First-principles data

bilayer with ZrSe2 below and SnSSe above, AbC AcB stacking, SnSSe layered Se-Sn-S from the bottom, sites lettered from the bottom, anions in capitals, strained to a common lattice
functional: optB86b-vdW
remark: not checked against measurements; sensitive to the choice of valence shells
vertical distance between the nearest atomic planes of adjacent layers: 2.998 angstrom

bilayer of GaSe-type Ga2SSe (S-Ga-Ga-Se from the bottom) on SnS2 in AbC AbbA stacking, sites lettered from the bottom, anions in capitals, strained to a common lattice
functional: LDA
remark: not checked against measurements
vertical distance between the nearest atomic planes of adjacent layers: 2.850 angstrom
out-of-plane potential difference (top minus bottom, in vacuum): 279.3 mV
rigid-layer shear mode frequency: 19.8 cm⁻¹
rigid-layer compressional mode frequency: 29.7 cm⁻¹

bilayer of H-MoSTe (S-Mo-Te from the bottom) in AbA BcB stacking, sites lettered from the bottom, anions in capitals
functional: r2SCAN+rVV10
remark: rough, as the gap is nearly or fully closed
vertical distance between the nearest atomic planes of adjacent layers: 3.269 angstrom
rigid-layer shear mode frequency: 18.3 cm⁻¹
rigid-layer compressional mode frequency: 29.2 cm⁻¹